DFT results

WC gives GdRh₅ in P6/mmm a DOS near EF (about ±0.2 eV) of 1.237 states/eV per atom and an electron spin polarization in an energy window around EF of 2.93 %.

r2SCAN predicts that LaPd₂Ge₂ in I4/mmm (+1% uniaxial deformation along [100]) has a DOS near EF (about ±0.2 eV) of 0.505 states/eV per atom, an energy relative to the unstrained structure of 0.635 meV atom⁻¹ and a σ_uniaxial (tensile > 0) of 1.187 GPa.